DFT results

| formula | symmetry | system | functional | remark | result |
|---|---|---|---|---|---|
| barium silver antimonide (BaAg<sub>3</sub>Sb<sub>2</sub>) | C2/m | - | PBEsol | - | D(E) averaged from about 0.4 eV below to about 0.4 eV above E<sub>F</sub> 0.244 states/eV per atom; G<sub>VRH</sub> 20.00 GPa; modulus of elasticity (Hill average) 53.68 GPa; Hill-averaged Poisson ratio 0.342; longitudinal sound speed in the polycrystalline material 3.265 km s⁻¹; transverse elastic wave velocity in the polycrystal 1.599 km s⁻¹ |
| MgCu2SiSe4 | Pmn21 | W substituting for Si, 25% W | mBEEF | - | net magnetic moment of the simulation cell (spin only) 2 Bohr magnetons; maximum spin magnetic moment on a single atom 1.413 Bohr magnetons |
| RbBrF<sub>2</sub> | R-3m | (11-20) facet, slab thickness = 9.1 Å | HSE06 | - | electron affinity χ 2.33 eV |
| In3NSb2 | I-4m2 | (100) surface, 8.4 Å film | LDA | doubtful: it includes the strain energy of another functional's geometry | surface energy σ 0.38 J/m2 |
| VSi<sub>2</sub>O<sub>6</sub> | C2/c | (001) facet, slab thickness = 7.5 Å | r²SCAN | - | D(E) averaged from about 0.2 eV below to about 0.2 eV above E<sub>F</sub> 0.161 states/eV per atom; spin polarization near the Fermi level 100 %; maximum spin magnetic moment on a single atom 1.619 Bohr magnetons |
| La2NiTiO6 | R-3 | - | PBEsol | not the ground state; without LO-TO splitting | highest optical phonon frequency at Γ 706 cm-1 |
| HfTa2NbN4 | P3m1 | - | r²SCAN | - | D(E) averaged from about 0.2 eV below to about 0.2 eV above E<sub>F</sub> 0.201 states/eV per atom |
| ordered Mg<sub>0.75</sub>Zn<sub>0.25</sub>O | Imm2 | (100) facet, slab thickness = 3.5 Å | PBEsol | - | VBM depth below vacuum 5.22 eV |
| ordered AlP<sub>0.625</sub>Sb<sub>0.375</sub> | Amm2 | - | TASK | - | computed max. energy gap near E<sub>F</sub> 1.429 eV; computed gap between the highest occupied and lowest unoccupied levels 1.429 eV |
| LaNi2SbN | Cmcm | - | BEEF-vdW | - | D(E) averaged from about 0.4 eV below to about 0.4 eV above E<sub>F</sub> 0.704 states/eV per atom |
| NiB | Cmcm | C substituting for B, 8.33% C | PBEsol | - | D(E) averaged from about 0.4 eV below to about 0.4 eV above E<sub>F</sub> 0.355 states/eV per atom |
| cadmium mercury telluride (CdHg<sub>2</sub>Te<sub>3</sub>) | Cc | (010) facet, slab thickness = 6.9 Å | N12 | - | computed minimum direct band gap 0.971 eV |
| full-Heusler AlCo<sub>2</sub>Mn | - | Pb<sub>Mn</sub> defect, 1 of 8 replaced | PBEsol | - | substitution energy E<sub>sub</sub> 2.45 eV |
| CdIn2SiAs4 | I-42m | - | PBEsol | - | formation energy -0.14 eV per atom |
| MnSn2SbO8 | Cmmm | neutral O vacancy (next to 1 Mn, 1 Sb and 1 Sn), 24-atom cell | r²SCAN | - | average outward relaxation of the first-neighbor shell around the defect 0.007 Å; maximum atomic displacement in the host lattice 0.393 Å |
| vanadium germanide (VGe) | P2<sub>1</sub>3 | (001) facet, slab thickness = 7.2 Å | rMS-RPBEl | - | D(E) averaged from about 0.2 eV below to about 0.2 eV above E<sub>F</sub> 0.715 states/eV per atom |
| zinc lead selenide (Zn<sub>3</sub>PbSe<sub>4</sub>) | Pm-3m | - | r²SCAN | doubtful: the cell and its end members may not have kept one structure | alloy formation enthalpy from the Fm-3m parent compounds PbSe and ZnSe 144.0 meV/atom |
| NbW<sub>7</sub> intermetallic | P4/mmm | - | HSE12s | - | D(E) averaged from about 0.4 eV below to about 0.4 eV above E<sub>F</sub> 0.305 states/eV per atom |
| Mn<sub>3</sub>Fe<sub>4</sub> intermetallic | I4mm | (100) facet, slab thickness = 3.7 Å | PBEsol | doubtful | D(E) averaged from about 0.2 eV below to about 0.2 eV above E<sub>F</sub> 1.293 states/eV per atom; spin polarization near the Fermi level -11.32 %; maximum spin magnetic moment on a single atom 3.006 Bohr magnetons |
| InRhCu<sub>10</sub> intermetallic | Cm | - | PET-OMAD-S (machine-learned potential) | - | bulk modulus B<sub>0</sub> 151 GPa |
| CoCuSn<sub>2</sub> intermetallic | P-6m2 | neutral Sn<sub>Cu</sub> defect, 32-atom supercell, elemental reference states | MACE-MPA-0 (machine-learned potential) | - | defect formation enthalpy ΔH<sub>f</sub> 0.69 eV |
| GaLaTeSe | Pm | - | LDA | - | computed band gap 1.40 eV |
| La<sub>2</sub>NiGa<sub>6</sub> intermetallic | Fm-3m | (110) facet, slab thickness = 12.5 Å | r²SCAN | - | D(E) averaged from about 0.2 eV below to about 0.2 eV above E<sub>F</sub> 0.482 states/eV per atom |
| barium platinum germanide (BaPtGe<sub>3</sub>) | I4mm | (100) facet, slab thickness = 6.8 Å | r2SCAN+SOC | - | computed band gap 0.00 eV |
| Ba2CuSi2O7 | P-421m | - | PBEsol | - | bulk modulus B<sub>0</sub> 91 GPa |
| bismuth orthotantalate | Cm | (010) facet, slab thickness = 3.9 Å | WC | - | VBM depth below vacuum 6.52 eV |
| GaAl6P4As3 | Imm2 | Si substituting for P (site 2 of 2), 1 in 8 | LDA | doubtful: it includes the strain energy of another functional's geometry | substitution energy E<sub>sub</sub> 2.53 eV |
| alpha-GaBr2 | Pnna | (001) surface, 10.0 Å film | HSE06 | - | computed minimum direct band gap 4.279 eV |
| RuCu | P-6m2 | (11-20) surface, 7.8 Å film | r2SCAN+rVV10 | doubtful | D(E) averaged from about 0.2 eV below to about 0.2 eV above E<sub>F</sub> 1.224 states/eV per atom |
| In2BiSe3S | C2/m | - | PBEsol | - | formation energy -0.40 eV per atom |
| titanium tantalum aluminum carbide (Ti<sub>3</sub>Ta<sub>2</sub>Al<sub>2</sub>C<sub>3</sub>) | R3m | neutral V<sub>C</sub> defect (site 3 of 3), calculated in a cell of 40 atoms | r2SCAN+SOC | - | D(E) averaged from about 0.4 eV below to about 0.4 eV above E<sub>F</sub> 0.407 states/eV per atom |
| Rb2HgGeSe4 | I-4 | (100) surface, 11.6 Å film | r²SCAN | - | VBM depth below vacuum 5.49 eV |